PBEsol run on As5Ga2In3 (I-4m2) finished: theoretical electronic band gap = 0.0 eV
PBEsol run on CaHf2O6Sr (P4/mmm), at 2.5 GPa finished: relative change in volume ΔV/V0 = -1.381 %
MACE-MPA-0 (machine-learned potential) run on CoCu3Ni2Sn2 (Pm), -1.5% [100] uniaxial strain finished: strain-induced change in total energy = 1.390 meV/atom, uniaxial normal stress (compression negative) = -2.200 GPa
PBEsol run on AsClCoMg (P3m1) finished: net spin moment = 0.5 μB/atom
PET-OMAD-S (machine-learned potential) run on Al2Ga (P-3m1), +3% [0001] uniaxial strain (remark: without LO-TO splitting) finished: highest phonon wavenumber at q = 0 (without LO–TO splitting) = 252 1/cm
PBE run on GeSeSn2Te2 (P3m1), under +4.5% shear between [1-100] and [0001] (remark: doubtful: the gap is so narrow that the bands may be inverted) finished: hole conductivity effective mass (directional harmonic mean) = 0.148 m0
PBEsol run on Pt2CuAl (P4/mmm), +3.6% uniaxial strain along [001] finished: theoretical electronic band gap = 0.0 eV
HSE06@PBE run on GeO8Si2Sn (Pm), under biaxial strain of +1.5% in the (001) plane, other dimensions fixed finished: theoretical electronic band gap = 3.8 eV
HSE06 run on AsMn2PS6, 2D sheet, biaxially strained in plane by +1.5% finished: theoretical electronic band gap = 0.0 eV
PBEsol run on HgSeTeZn (P3m1) (remark: without LO-TO splitting) finished: highest phonon wavenumber at q = 0 (without LO–TO splitting) = 175 1/cm
LDA run on As2In3P (I-4m2) (remark: without LO-TO splitting) finished: highest phonon wavenumber at q = 0 (without LO–TO splitting) = 307 1/cm
LDA run on titanium disulfide (TiS2) (I-42d) finished: theoretical electronic band gap = 1.3 eV; vs expt.: TiS2 (CdI2 type, P-3m1): band gap = 0.3 eV (single crystal)